DFT results

wurtzite aluminum nitride, N(i)-Y(Al), charge 0, spin 1/2, about Cs symmetry, nucleus: Al with 4 N at 1.85 to 1.90 Å, 4.41 Å from the atom with the most spin, mean of 2 alike; HSE; quadrupole coupling constant CQ(²⁷Al) 2.77 MHz; η 0.79; atomic spin population (Voronoi partitioning) 0.001 electrons; p-orbital spin population in the atom's PAW sphere 0.001 electrons